When the gas-phase reaction Mo(N(CH3)2)4 → Mo(N(CH3)2)3(CH3N) + CH3 is calculated with a collision-limit estimate on ωB97M(2)//PBE0-D3(BJ) with Lindemann falloff (remark: not checked against measurements), the log k upper limit (base 10, k in s⁻¹) at 300 °C and 100 Pa N2 is 4.1. When the gas-phase reaction Al(hfac)Cl2 → AlCl2 + hfac (hfac: hexafluoroacetylacetonate) is calculated with a collision-limit estimate on ωB97M-V//PBE0-D3(BJ) with Lindemann falloff (remark: not checked against measurements), the log k upper limit (base 10, k in s⁻¹) at 300 °C and 100 Pa N2 is -31.3. We ran a collision-limit estimate on ωB97M(2)//PBE0-D3(BJ) with Lindemann falloff on the gas-phase reaction IrCp(CO)2 → IrCp(CO) + CO (remark: not checked against measurements; a ground state's spin is unsure; the products need a change of spin) and found that its log k upper limit (base 10, k in s⁻¹) at 300 °C and 100 Pa N2 is -8.3. We ran a collision-limit estimate on ωB97M-V//PBE0-D3(BJ) with Lindemann falloff on the gas-phase reaction cyclo[CHCHCHCHCHCHCHCH] → cyclo[CCHCHCHCHCHCHCH] + H (remark: not checked against measurements) and found that its log k upper limit (base 10, k in s⁻¹) at 300 °C and 100 Pa N2 is -19.5. We ran a collision-limit estimate on ωB97M-V//PBE0-D3(BJ) with Lindemann falloff on the gas-phase reaction Hf(CH3)2Cp2 → Hf(CH3)Cp2 + CH3 (remark: not checked against measurements) and found that its log k upper limit (base 10, k in s⁻¹) at 300 °C and 100 Pa N2 is -7.5. We ran a collision-limit estimate on ωB97M-V//PBE0-D3(BJ) with Lindemann falloff on the gas-phase reaction Zr(CH3)2Cp2 → Zr(CH3)2Cp + Cp (remark: not checked against measurements) and found that its log k upper limit (base 10, k in s⁻¹) at 300 °C and 100 Pa N2 is -17.2. We ran a collision-limit estimate on ωB97M-V//PBE0-D3(BJ) with Lindemann falloff on the gas-phase reaction CH3CH2OH → CH2OH + CH3 (remark: not checked against measurements) and found that its log k upper limit (base 10, k in s⁻¹) at 300 °C and 100 Pa N2 is -14.8. We ran a collision-limit estimate on PBE0-D3(BJ) with Lindemann falloff on the gas-phase reaction CH3NH2 → CH3 + NH2 (remark: not checked against measurements) and found that its log k upper limit (base 10, k in s⁻¹) at 300 °C and 100 Pa N2 is -16.0.